Calculated properties

We ran HSE on a substitutional N impurity at the O site neighboring a substitutional In impurity at the Hf site in m-HfO$_2$ (charge +3, spin 1/2, on the O site with 3 Hf at a mean 2.08 Å, about C1 symmetry, nucleus: O with 1 N at 1.34 Å, 2 Hf at 2.23 to 2.50 Å and 1 In at 2.25 Å, 1.34 Å from the atom with the most spin) and found that its p-orbital spin population in the atom's PAW sphere is 0.130 electrons.